Calculated properties

Formula & Symmetry & Case & Method & Remark & Result \\
\hline
Si & - & substitutional N atom adjacent to interstitial C, charge -1, C1 symmetry, local vibrational mode: the highest of 5 & HSE06 at r2SCAN's lattice & - & harmonic wavenumber for a supercell of 64 lattice sites with single-k-point sampling 867 1/cm \\
quartz (SiO$_{2}$) & P3$_{2}$21 & C dopant on a Si site adjacent to a missing Si atom, charge -4, C1 symmetry, local vibrational mode: the 2nd highest of 2 & RPBE at r2SCAN's lattice & its lab check passed, but had no case like this; the structure may be metastable in r2SCAN; may lie within the host's longitudinal optical band & harmonic wavenumber ν̃ 1207 1/cm \\